Computed values

Calculations on ilmenite-type nickel titanium oxide with r2SCAN+DMFT at 600 K, paramagnetic yield a largest equal-time local moment along one axis in DMFT of 1.89 μB, a maximum single-axis long-lived local moment of the paramagnetic phase from DMFT of 1.85 μB and a gap in the paramagnetic DMFT spectral function of 3.6 eV. With PBEsol+DMFT at 600 K, paramagnetic, we obtain for hexagonal Ba$_3$GdRu$_2$O$_9$ (space group P6$_3$/mmc, no. 194) a largest equal-time local moment along one axis in DMFT of 2.24 μB, a maximum single-axis long-lived local moment of the paramagnetic phase from DMFT of 1.80 μB and a paramagnetic DFT+DMFT gap of 0.0 eV.